DFT results

## α-cristobalite SiO2(101) surface with 4.9 single silanol groups/nm², reaction O-SiMe2(OMe)* + H2O → O-SiMe2(OH)* + MeOH (co-reactant's ligand exchange; following O-H* + SiMe2(OMe)2 → O-SiMe2(OMe)* + MeOH; the grafted Si is bonded to one O of the surface), 1.63 nm² supercell
r²SCAN+rVV10 results
remark: this method missed its lab check on barriers; a higher saddle may lie on the way
barrier height ΔE‡ referenced to the adsorbed reactant state: 1.26 eV
transition-state energy relative to the separated reactants: 0.46 eV
backward activation energy from the adsorbed product complex: 1.34 eV